Simulation summary

MoRhTi3W (I4/mmm, No. 139) by GGA-PBEsol -> density of states within about 0.4 eV of the Fermi level 0.974 states/eV per atom, energy of mixing from Ti3Mo2Rh and Ti3W2Rh in the P4/mmm structure 2.879 meV/atom
Pt5S4Se3Te3 (P3m1), neutral Se-on-Pt antisite (site 1 of 5), 45-atom cell by rVV10 (remark: doubtful: the average over energy may be far from the value at the Fermi level itself, and can even change the other way) -> density of states within about 0.4 eV of the Fermi level 0.315 states/eV per atom
InNb3 (Pm-3n, No. 223), Sc_Nb, on 1 of 24 sublattice sites by GGA-PBEsol -> density of states within about 0.4 eV of the Fermi level 1.204 states/eV per atom
RuIr3 (C2/m), Au substituting for Ir (site 3 of 3), 1 in 24 by HSE -> density of states within about 0.4 eV of the Fermi level 0.674 states/eV per atom
CuGeTi (Pnma, No. 62), As_Ge, 12.5% As doping by HSE -> density of states within about 0.4 eV of the Fermi level 0.447 states/eV per atom
Ge2MgSc2 (P4/mbm, No. 127) by HISS -> density of states within about 0.4 eV of the Fermi level 0.222 states/eV per atom
In6La5Sr (Immm, No. 71) by HSE -> density of states within about 0.4 eV of the Fermi level 0.514 states/eV per atom
CoF6Tl (R-3, No. 148), Ir_Co, on 1 of 4 sublattice sites by GGA-PBEsol -> density of states within about 0.4 eV of the Fermi level 0.491 states/eV per atom, spin polarisation near the Fermi level -81.85 %, net spin moment of the cell 12 μB, largest spin moment on one atom 2.933 μB
C7Nb2STa8 (Cc, No. 9), well-separated dopants by HSE -> density of states within about 0.4 eV of the Fermi level 0.285 states/eV per atom
CuIn2Pd5 (Pbam, No. 55) by GGA-PBEsol -> density of states within about 0.4 eV of the Fermi level 0.435 states/eV per atom
Fe5GaGe2 (I4/mmm), neutral Ge-on-Ga antisite, 32-atom cell by GGA-PBEsol -> density of states within about 0.4 eV of the Fermi level 0.783 states/eV per atom, spin polarisation near the Fermi level 9.13 %, net spin moment of the cell 12.92 μB, largest spin moment on one atom 2.407 μB
Mo3Pd13 (Amm2, No. 38), neutral Pd_Mo (next to 1 Mo and 11 Pd), 32-atom host supercell by HISS -> density of states within about 0.4 eV of the Fermi level 0.537 states/eV per atom